[LAK on r2SCAN geometries] amorphous InGaZnO4 of low density (5.53 g/cm³), O atom (bonded to 1 In and 3 Zn; 3.59 Å from the defect) at interstitial H (charge -1; as a hydroxyl; nearest metals Zn at 2.5 Å, Zn at 2.5 Å, Zn at 2.7 Å, Zn at 3.2 Å and Zn at 3.6 Å) (remark: such values missed their lab check; a learned potential made the glass; it may ionize in a larger cell; metals trap two of the electrons, and in HSE06 such forms are almost never as stable as charge +1; includes a lasting rearrangement of the glass): C_Q(¹⁷O) = -1.13 MHz
[r2SCAN+rVV10] polar orthorhombic (Pca21) Hf0.5Zr0.5O2 with Nb on 12.5% of the cation sites and compensating vacancies on 3.12% of the cation sites, stress-free, one quasi-random Zr14Hf13Nb4O64 cell: Q_Bader(Nb), mean = 2.86 e, Q_Bader(Hf), mean = 2.73 e, Q_Bader(Zr), mean = 2.69 e, Q_Bader(O), mean = -1.32 e
[rev-vdW-DF2] chain-C6 adsorbed on Ir(111), chain-C6: a chain of bare carbon atoms: minimum adsorbate–surface C–Ir distance = 2.02 angstrom, longest intra-adsorbate C-C bond length = 1.37 angstrom
[r2SCAN on r2SCAN+rVV10 geometries] hydrogenated amorphous silicon carbonitride (SiCN:H) with 39% H (modelled as Si36N22C28H54), reaction Si-C + NH3 → Si-NH2 + H-C of one molecule with one Si-C bond, at one 1.85 Å bond picked as typical, with the attacked Si bonded to 1 H, 1 N and 2 C, and the leaving C to 1 H and 3 Si at angles of 106°, 110° and 116° to the bond (remark: not checked against measurements; the glass is a bond-switching model): ΔE(free molecule + empty glass → pre-reaction complex) = -0.14 eV
[r2SCAN+rVV10 on rescaled rev-vdW-DF2 geometries] Rh(100) slab with a single C-for-Rh substitution at 3.7 Å depth, C relaxes off the site (remark: the same calculation in rev-vdW-DF2 missed its lab check on pure metals): formation energy of substitutional C at the Rh site with respect to CH4(g) − 2 H2(g) and Rh(s) = 3.77 eV
[r2SCAN+rVV10//rev-vdW-DF2] the reaction Al(CH3)3F* + IrF5* → Al(CH3)2F* + Ir(CH3)F5* on Al/Ir-terminated IrAl(110) (remark: the same calculation in rev-vdW-DF2 missed its lab check; probably too high; only an estimate, as no saddle converged): Ea relative to separately adsorbed reactants = 1.64 eV
[rev-vdW-DF2] AlMe2Cl adsorbed on bare WC(0001), ending in W, coverage 1.14 per nm², intact (remark: the same calculation in r2SCAN+rVV10 missed its lab check; counts from the monomer, though the vapour can be largely dimers; at best metastable, as a reacted form is lower in r2SCAN+rVV10): E_slab+ads − E_slab − E_ads,free = -2.14 eV
[scalar-relativistic r2SCAN] isolated neutral N–I atom pair, lowest electronic state found, classical scattering by the repulsive part of the potential, by centre-of-mass energy (remark: not checked against measurements): diffusion cross section at 100 eV = 3.16 Å², diffusion cross section at 300 eV = 1.82 Å², diffusion cross section at 1000 eV = 0.867 Å², diffusion cross section at 3000 eV = 0.384 Å²
[CCSD(T)//ωB97X-D3(BJ)] ionizing collision of an electron with a free SiFClBrI molecule producing SiFClBr + I⁺ + 2e (remark: not checked against measurements): thermochemical onset at 0 K = 13.38 eV
[r2SCAN + one-dimensional multiphonon theory with HSE06 coupling] β-Ga2O3, point defect C_O, on the O site with 3 Ga neighbours at a mean 1.91 Å, net spin 1 μB at charge +3 and 0 μB at charge +2, in a metastable form at charge +2 (remark: it has rearranged away from the named sites; one charge is never the lowest (negative U); a lower electronic state was found; near or past the s-wave limit, so it only shows fast capture; such values missed their lab check badly, and real capture can be far faster): direct multiphonon electron capture cross-section at 300 K, charge state +3 = 9.9e-13 cm²
[scalar-relativistic MP2] an isolated pair of neutral Rh and Os atoms, lowest electronic state found, head-on collision, by centre-of-mass energy (remark: not checked against measurements; lacks spin-orbit coupling, which matters here): distance of closest approach r0 at E = 30 eV = 1.384 angstrom, distance of closest approach r0 at E = 100 eV = 1.169 angstrom
[r²SCAN] monoclinic HfO2 (space group P21/c), C on O's site next to interstitial H, charge +1, at a 3-fold site of O, C1 symmetry, local vibrational mode: the 3rd highest of 3, an asymmetric O-C-Hf stretch (remark: may lie within the host's longitudinal optical band): mode kinetic energy fraction on the defect C = 0.68, mode kinetic energy fraction on O at 1.53 Å from the defect's C = 0.22
[PBEsol (partly with r2SCAN force constants) + T-matrix and Boltzmann transport] GaAs, point defect Be_Ga, charge -1, no free-carrier scattering, 1e20 defects/cm³ (remark: the same calculation in r2SCAN missed its lab check on dopants that give free carriers; the defect's scattering is probably a little low): phonon thermal conductivity at 200 K = 43.6 W/mK, phonon thermal conductivity at 400 K = 21.7 W/mK, phonon thermal conductivity at 600 K = 14.1 W/mK
[harmonic transition-state theory on RPBE//rev-vdW-DF2] surface reaction HCOOH_ads → HCO_ads + OH_ads over Mo(110): log₁₀ of the forward rate constant kf (s⁻¹) at 200 °C = 11.4, log₁₀ of the forward rate constant kf (s⁻¹) at 300 °C = 11.8, log₁₀ of the forward rate constant kf (s⁻¹) at 400 °C = 12.0, log10 of the site-normalized backward rate constant in s⁻¹ at unit coverages, 300 °C = -1.2, reactive sticking coefficient at 300 °C (log10) = -0.5
[harmonic transition-state theory on optB88-vdW//rev-vdW-DF2] the reaction BO* → B* + O* on Al/Sc-terminated Al3Sc(111) (remark: the same calculation in rev-vdW-DF2 missed its lab check on barriers; the saddle has no imaginary mode on a rigid slab; the surface itself rearranges): log₁₀ of the forward rate constant kf (s⁻¹) at 200 °C = 7.5, log₁₀ of the forward rate constant kf (s⁻¹) at 300 °C = 8.4, log₁₀ of the forward rate constant kf (s⁻¹) at 400 °C = 9.0
[r²SCAN] a-InGaZnO (In:Ga:Zn = 1:1:4), O atom (bonded to 1 In, 1 Ga and 1 Zn; 3.98 Å from the defect) at an O vacancy (charge 0; the missing O was bonded to 2 In and 2 Zn; nearest metals In at 1.8 Å, In at 2.2 Å, Zn at 2.4 Å, Zn at 3.0 Å and Zn at 3.4 Å) (remark: such values missed their lab check; a learned potential made the glass; it may ionize in a larger cell): C_Q(¹⁷O) = 5.03 MHz, electric field gradient asymmetry parameter = 0.58
[ωB97M-V/C-PCM//B3LYP-D4] NH3-assisted hydrolysis of the Si–O bond in the SiO2 cluster model SiF3-OSiH3 in aqueous solution, 3 further explicit waters, etchant at 1 mol/L, associative path (remark: this method missed its lab check): Gibbs free energy of association of the separated reactants into the reactant complex at 25 °C = 32.2 kJ/mol, Gibbs free energy of the first intermediate (adduct) relative to the separated reactants at 25 °C = 15.6 kJ/mol, ΔG(separated reactants → adduct Int2) at 25 °C = -32.5 kJ/mol, free-energy change at 25 °C on going from the isolated reactants to the third transition state (formation of the Si-O bond) = -1.8 kJ/mol, ΔG(separated reactants → adduct IM3) at 25 °C = -8.6 kJ/mol, Gibbs energy ΔG of the 3-fold H-transfer transition state TS4 referenced to the separate reactants at 25 °C = 36.7 kJ/mol
[CCSD(T)//ωB97X-D3(BJ)] ionizing collision of an electron with a free HCOCl molecule producing ClCO + H⁺ + 2e (remark: not checked against measurements): thermochemical onset at 0 K = 17.46 eV
[HSE] rutile SnO2 (space group P4_2/mnm, #136), point defect v_O, in its lowest form at each charge (remark: the supercell may bias an open shell's anisotropy; a charge isn't stable at this strain; not checked against measurements): defect level E(+1/0) − Ev, (001) biaxial strain of -2% = 2.449 eV
[ωB97M-V/SMD//B3LYP-D4] aqueous cleavage of the Si-C bond of SiF-CH2 at a corner of the cage Si4(CH2)6, whose other corners bear H (a cluster model of SiC) by F⁻, 3 further explicit waters, etchant at 1 mol/L, associative path (remark: this method missed its lab check): gas-phase electronic component of the free-energy barrier at 25 °C = 20.2 kJ/mol, implicit solvation term in ΔG‡ (25 °C) = 91.2 kJ/mol, ΔZPE‡ at 25 °C = -1.4 kJ/mol, thermal enthalpy component of the free energy barrier at 25 °C = 0.2 kJ/mol, activation entropy term −TΔS‡ at 25 °C = 54.4 kJ/mol
[r2SCAN+rVV10] wurtzite AlN with Zn on 8.33% of the cation sites and Zr on 8.33% of the cation sites, (0001) film at -2% biaxial strain, one quasi-random Al40Zn4Zr4N48 cell: mean Z*⊥(Al), perpendicular to c = 2.58 e, average cc component of the Born effective charge tensor of Al = 2.72 e, mean Z*⊥(Zn), perpendicular to c = 1.74 e, average cc component of the Born effective charge tensor of Zn = 1.97 e, mean Z*⊥(Zr), perpendicular to c = 3.87 e, average cc component of the Born effective charge tensor of Zr = 4.35 e
[rev-vdW-DF2] Cl-covered Si(001)-2×1, band of the symmetric Si-Cl stretch of Cl bonded to Si (mixed with the motion of the slab's own bonds; Si-Si stretch of Si bonded to three Cl and Si; one mode per cell) at the reacting site after the step SiCl2(g) + Cl* → SiCl3* (at a surface Si atom), 2.4 nm² cell (remark: not checked against measurements; the product may have lower forms; less sure, as it couples to atoms that were held): surface-normal component of the infrared intensity per cell = 2.9 km/mol
[RPBE//rev-vdW-DF2] HCl/Co(0001) adsorption system (remark: the same calculation in rev-vdW-DF2 missed its lab check): chemisorption or physisorption energy (negative if bound) = 0.18 eV
[transition-state theory on r2SCAN+rVV10] bare copper(111), reaction [C5H7O2]* + Hf(MeCp)2Me(OMe) → Me* + [C5H7O2]Hf(MeCp)2(OMe)* (Hf(MeCp)2Me(OMe) = methoxo(methyl)bis(methylcyclopentadienyl)hafnium) at a full inhibitor layer of acetylacetone (enol) (bound by Hacac → C5H7O2* + ½ H2; 2.7 per nm²), 1.48 nm² cell, gas at 10 Pa (remark: not checked against measurements; from a constrained structure, not a true saddle; the true top may be higher; with estimated vibrations): Arrhenius activation energy Ea with the adsorbed state as initial state, T = 250 °C = 0.88 eV, log10 of the prefactor of the reaction from the adsorbed state in s⁻¹ at 250 °C = 11.6, base-10 logarithm of the unimolecular rate constant from the adsorbed state in s⁻¹ at 250 °C = 3.1, log10 of the reaction probability at 250 °C = -10.2
[r²SCAN] Nb (space group Im-3m, #229), point defect Si_i: net Bader charge of silicon = -1.11 e, Si site moment, m(Si) = 0.0 μB, defect relaxation volume = 21.0 Å³, d_min(Si-Nb) = 2.32 angstrom
[r2SCAN+rVV10] monolayer MoS2, with one top S in 16 missing, etch step HF(g) → F (on 1 Mo) + H (on 2 Mo) (HF splitting its H-F bond, starting over Mo and S), 1.40 nm² cell: change in surface-normal dipole per cell at the TS vs. the pre-reaction surface (outward positive) = -0.05 e Å, Δμ⊥ per cell (initial surface → adsorbed products, outward positive) = -0.07 e Å
[PBE0-D3(BJ)/SMD//B3LYP-D4 with 12 explicit outer waters] acid dissociation [Sb(H3SiO4)(OH)2(H2O)] ⇌ [Sb(H2SiO4)(OH)2(H2O)]⁻ + H⁺ in water, ligand, in any protonation state: silicate (remark: the same calculation in ωB97M-V/SMD missed its lab check; the method's mean absolute error on like measurements is 2.2 log units): pKa value at 25 °C = 5.8
[RPBE on r2SCAN+rVV10 geometries] single Ag atom on S-deficient freestanding monolayer 1T-PtS2, with a closest pair of S atoms removed from the top and bottom surfaces (remark: the same calculation in r2SCAN+rVV10 missed its lab check; the empty opening is metastable): binding energy at the most stable site, relative to the free atom (positive = bound) = 1.78 eV, transition-state energy for penetration relative to the free atom = -0.01 eV, energy change from an adatom on the pristine sheet to the most stable site = -1.26 eV, energy relative to an adatom on the pristine sheet at the transition state for passing through = 0.52 eV
[PBEsol ΔSCF on r2SCAN+rVV10 geometries] clean (111) surface of aluminum, Mo atom (in F5Mo; bonded to 5 F, and to Al of the surface) of the adsorbed product of the step MoF6 → MoF5* + F*, coverage 0.91 per nm² (remark: not checked against measurements; the product may have lower forms; about the mean of a spin-split line; less sure for a transition metal in a compound): XPS chemical shift of Mo 3d5/2 vs. Mo bonded to 6 F in MoF6(g) (adsorbate-free surface work function added) = -9.99 eV
[r²SCAN] MoSi2(110) surface (space group I4/mmm, #139), C11b structure, 15.8 Å slab, relaxed in the 1×1 cell, cut between atomic planes 2.26 Å apart, with Mo and Si outermost on both sides, for the outermost Si atom: outward relaxation relative to the bulk-terminated position = -0.02 angstrom, in-plane shift Δr∥ from the bulk lattice site = 0.02 angstrom, partial charge from Bader analysis = -0.09 e, minimum Si-Si distance = 2.544 angstrom
[RPBE//rev-vdW-DF2] the reaction Ta(NH3)Br4* → Ta(NH2)Br4* + H* on N-terminated ε-TaN(10-11) (remark: a reactant or product has no intact minimum): forward activation barrier from the adsorbed reactant = 1.37 eV
[B3LYP-D4/C-PCM] fifth intermediate in the aqueous cleavage of the Si-N bond of Si(NH2)3-N(SiH3)2 (a cluster model of silicon nitride) by water (helped by H3PO4), 3 further explicit waters, etchant at 1 mol/L, associative path; at this point: adduct: Si–N distance to the leaving group = 1.992 angstrom